Computed values

When NbMoHf2O8 (C222) is calculated with DFT-PBEsol, the ΔEf is -2.9 eV/atom. When a two-dimensional crystal of SnZnTe2 (P6_3mc) (3 layers) is calculated with PBEsol+D3(BJ) (remark: doubtful), the work function Φ is 5.6 eV. We ran DFT-PBEsol on a (100)-oriented NdCo2B2 surface (I4/mmm) (3.5 Å film) and found that its N(E) within ~0.2 eV of EF is 1.858 states/eV per atom, its electron spin polarization in an energy window around EF is 33.35 % and its largest local spin magnetic moment μ_spin is 3.120 Bohr magnetons. We ran DFT-HSE06 on BaTeSe (Imm2) and found that its calculated band gap is 0.0 eV. We ran DFT-HSE06 on a (100)-oriented Rb2NiBr5 surface (I4mm) (18.6 Å film) and found that its mean NN distance is 2.689 Å, its film thickness measured between the outermost atomic centers is 18.32 Å and its shortest interatomic distance is 2.366 Å. We ran MACE-MPA-0 (machine-learned potential) on Rb5KAsBi (P3m1) and found that its bulk modulus is 10 GPa. We ran DFT-r2SCAN on a (110)-oriented Zr4CN3 surface (P4/mmm) (11.5 Å film) and found that its surface energy per unit area is 1.6 J/m^2. When Cr on the Fe site in Mn3FeP2 (Pm) (1 in 4) is calculated with DFT-r2SCAN (remark: doubtful), the N(E) within ~0.4 eV of EF is 0.535 states/eV per atom, the electron spin polarization in an energy window around EF is -1.81 %, the M_tot per cell is 0.777 Bohr magnetons and the largest local spin magnetic moment μ_spin is 3.604 Bohr magnetons. When a (001)-oriented orthorhombic calcium metaplumbate surface (5.7 Å film) is calculated with r2SCAN+rVV10, the ionization energy is 5.6 eV. We ran PBEsol+DMFT on Ag on the Si site in B20 cobalt monosilicide (P2_13) (6.25% Ag) and found that its largest persistent d-electron local moment in the paramagnet is 0.169 Bohr magnetons and its largest instantaneous d-shell magnetic moment is 1.304 Bohr magnetons. We ran DFT-r2SCAN on a (100)-oriented CoVS3 surface (P2_1/m) (5.8 Å film) and found that its N(E) within ~0.2 eV of EF is 0.871 states/eV per atom. When the neutral In vacancy in CaCu2In (Pmma) (32-atom cell, from the pure elements) is calculated with r2SCAN+D4, the ΔEf is 1.7 eV. We ran MS0 on Sn on the Al site (next to 1 As and 3 P) in Ga3Al3P5As (P2) (1 in 6) (remark: doubtful: it includes the strain energy of another functional's geometry) and found that its energy of substitution is 2.7 eV. When a thin (10-10)-oriented layer of Pd2Te3 (about 11 Å thick) is calculated with DFT-r2SCAN (remark: doubtful), the N(E) within ~0.2 eV of EF is 0.295 states/eV per atom. When LiBaGaP2 (C2/m) is calculated with HSE12, the calculated minimum direct band gap is 1.673 eV. We ran DFT-r2SCAN on As on the P site (next to 6 Ru and 3 Ti) in TiRuP (P31m) (1 in 9) and found that its N(E) within ~0.4 eV of EF is 0.601 states/eV per atom. We ran r2SCAN+rVV10 on Pt on the Pd site in B20 PdAl (1 in 16) and found that its energy of substitution is -0.4 eV. When C on the N site (site 5 of 8) in Cr2TiNbN4 (P1) (1 in 16) is calculated with DFT-PBEsol, the N(E) within ~0.4 eV of EF is 0.426 states/eV per atom, the electron spin polarization in an energy window around EF is -2.33 %, the M_tot per cell is 0.101 Bohr magnetons and the largest local spin magnetic moment μ_spin is 1.997 Bohr magnetons. When Y2ZnMnO6 (C2/m) is calculated with DFT-HSE06, the calculated max. energy gap near EF is 3.550 eV, the calculated energy gap between occupied and unoccupied states is 3.550 eV and the largest local spin magnetic moment μ_spin is 2.729 Bohr magnetons. We ran DFT-r2SCAN on a (001)-oriented Y3Cu4Si2 surface (C2/m) (7.7 Å film) and found that its surface energy per unit area is 1.2 J/m^2. When the (111) surface of NiCd3 (Pm-3m) (4.7 Å film) is calculated with DFT-r2SCAN (remark: doubtful), the N(E) within ~0.2 eV of EF is 0.636 states/eV per atom. When a neutral Ti-on-Sn antisite defect in ScTiSnN (P6_3mc) (32-atom cell, from the pure elements) is calculated with PET-OMat-S (machine-learned potential), the ΔEf is 1.1 eV. When Fe substituting for Co (6-fold site) in Sc3Co2In4 (P-6) (1 in 6) is calculated with DFT-PBEsol, the energy of substitution is 0.6 eV. We ran rVV10 on a two-dimensional crystal of LuScS2Br2 (Pmm2) (1 layer) (remark: doubtful) and found that its average electron effective mass is 1.06 m_0.